First-principles data

Within r²SCAN-D4/SMD//B3LYP-D4 with 12 explicit outer waters, [Ru(H$_2$O)$_6$]³⁺ + C$_5$H$_5$N ⇌ [Ru(C$_5$H$_5$N)(H$_2$O)$_5$]³⁺ + H$_2$O in water (ligand, in any protonation state: pyridine) (remark: the same calculation in ωB97M-V/SMD missed its lab check; the method's mean absolute error on like measurements is 1.9 log units) is found to have a log10 of the binding constant at 25 °C of 8.9.

Substitutional Al on the C site at the (6,2) double Shockley stacking fault on the (0001) plane in hexagonal silicon carbide (SiC) (P6$_3$mc, hexagonal) (4H stacking, Zhdanov indices ordered towards the Si face, total charge -1 e) was studied in r²SCAN (VASP) (remark: not checked against measurements; uncertain by about 0.01 eV from the potential step across the fault), where its segregation energy (on the site nearest the fault plane, negative if bound, from the bulk's cubic site, from the side of the polar fault on which the guest's energy is lower) equals 0.081 eV and its segregation energy (on the lowest site near the fault, negative if bound, from the bulk's cubic site, from the side of the polar fault on which the guest's energy is lower) equals 0.034 eV.

Within rev-vdW-DF2//r²SCAN+rVV10, the etch step *RuO3 + *Cl → RuO3Cl(g) (the Ru is an adatom, and takes Cl from the terrace) on Ru(0001) with 4.0 Cl per nm² on its terrace (1.01 nm² cell) (remark: not checked against measurements; the open-shell product is less sure) is found to have a reaction energy (to the separated products) of 5.92 eV.

Within LDA on r²SCAN geometries, the antiphase boundary on (110) in CoAl (Pm-3m) (with a shift of 1/2[1-11], after sliding sideways from the ideal structure, under 2% compressive biaxial strain in the plane) (remark: the same calculation in r2SCAN missed its lab check) is found to have a fault energy of 1128 mJ/m².